When the reaction Ru(tmm)(CO)3 → Ru(tmm)(CO)2* + CO* (Ru(tmm)(CO)3 = tricarbonyl(trimethylenemethane)ruthenium) at a full inhibitor layer of acetone (bound by acetone → C3H5O* + ½ H2; 4.4 per nm²), less one molecule per cell, on clean Ru(0001) (surface cell area 1.57 nm², p = 10 Pa) is calculated with transition-state theory on rev-vdW-DF2//r2SCAN+rVV10 (remark: not checked against measurements; a lower path may exist; from a constrained structure, not a true saddle; the inhibitors move aside, over an unknown barrier; the rate leaves out the wait in a deeper state, so may be far too fast; the top may be a constrained point on the way into the layer; with estimated vibrations), the log10 of the net rate per site in s⁻¹, ignoring competing reactions (150 °C) is -3.6, the log10 of the net rate per site in s⁻¹, ignoring competing reactions (250 °C) is -3.1 and the log10 of the net rate per site in s⁻¹, ignoring competing reactions (350 °C) is -2.7.

When the reaction Ta(NtBu)(NMe2)3 → Ta(NtBu)(NMe2)2* + NMe2* (Ta(NtBu)(NMe2)3 = (tert-butylimido)tris(dimethylamido)tantalum) at a full inhibitor layer of aniline (bound by aniline → C6H6N* + ½ H2; 5.4 per nm²), less one molecule per cell, on clean Cu(111) (surface cell area 1.48 nm², p = 10 Pa) is calculated with transition-state theory on optB88-vdW//r2SCAN+rVV10 (remark: not checked against measurements; a surface atom is drawn up, over an unknown barrier; from a constrained structure, not a true saddle; the inhibitors move aside, over an unknown barrier; with estimated vibrations), the log10 of the rate constant of the reaction from the adsorbed state in s⁻¹ (250 °C) is -17.2.